{"compound": "CdN2Si", "space_group": "I-42d", "system": "+2.4% equibiaxial strain in (001), other strain components zero", "method": "GGA-PBEsol", "strain energy E_s [meV atom⁻¹]": 16.55, "mean in-plane stress σ_∥ (positive = tensile) [GPa]": 9.056}